| crystal | case | method | remark | result |
|---|---|---|---|---|
| surface reaction AlH(CH₃)₂* → Al(CH₃)₂* + H* on aluminum-terminated Al₃Ta(110) precovered with 3.6 N(CH₃)₂/nm² | 1.4 nm² cell | harmonic transition-state theory on r2SCAN+rVV10//rev-vdW-DF2 | the same calculation in rev-vdW-DF2 missed its lab check on clean surfaces' barriers | log10 of the forward rate constant in s⁻¹ (200 °C) 8.4; log10 of the forward rate constant in s⁻¹ (300 °C) 9.3; log10 of the forward rate constant in s⁻¹ (400 °C) 9.9; log10 of the reaction probability per collision from the gas (300 °C, if the layer doesn't block it) -0.1 |
| HfBr₂* + H* → HfBr* + HBr* on the Si-terminated HfSi(210) surface (b < c < a) | - | rev-vdW-DF2 | this method puts whole depositions too far uphill | reaction energy (each species adsorbed separately) 2.50 eV |